{"compound": "vacancy-ordered double perovskite rubidium hexabromotitanate(IV)", "method": "an optimally tuned hybrid (PBE-based)", "tuned fraction of short-range exact exchange [%]": 41.9, "spread of the WF selected for tuning [Å²]": 1.85}